transition-state theory on r²SCAN+rVV10 (no better than guessing on published processes) predicts that the initial uptake of PCl3 with no inhibitor on Si0.5Ge0.5(100)-(2×1), with one Cl on each dimer atom versus amorphous SiO2 with 4.1 OH per nm² (precursor at 10 Pa) (remark: this method missed its lab check on sticking probabilities; first steps on ideal surfaces, not a film's selectivity; one patch of a glass that a learned potential made; the limits are for a further step that takes 1 s or no time; the slab has a lower form; this approach missed its lab check on selectivity) has a lower-bound Δlog₁₀(uptake rate) at 400 °C (Cl-terminated SiGe minus SiO2) of -12.8, a lower-bound Δlog₁₀(uptake rate) at 500 °C (Cl-terminated SiGe minus SiO2) of -12.9, a lower-bound Δlog₁₀(uptake rate) at 600 °C (Cl-terminated SiGe minus SiO2) of -13.0, an upper bound on log10 of the uptake rate ratio of Cl-terminated SiGe to SiO2 at 400 °C of -7.4, an upper bound on log10 of the uptake rate ratio of Cl-terminated SiGe to SiO2 at 500 °C of -6.5 and an upper bound on log10 of the uptake rate ratio of Cl-terminated SiGe to SiO2 at 600 °C of -5.8.